Computed values

formula, functional, remark, energy of Ga in the substitutional position above its ground-state configuration there [eV], substitutional gallium–copper vacancy pair energy relative to the most stable gallium state there [eV]
volume diffusion of Ga in fcc Cu, RPBE, the same calculation in r2SCAN missed its lab check, 0.00, 0.90